Computed values

We ran rev-vdW-DF2//r2SCAN+rVV10 on the reaction O(surface) + 2 HCl(g) → 2 Cl(surface) + H2O(g) on rearranged form of bare β-Ga2O3(010), after replacing 0.7 O per nm² by 2 Cl each (1.37 nm² cell) (remark: not checked against measurements; a rebuilt layer, which a real surface needn't reach) and found that its integral reaction energy at this coverage, averaged from zero coverage is -2.58 eV.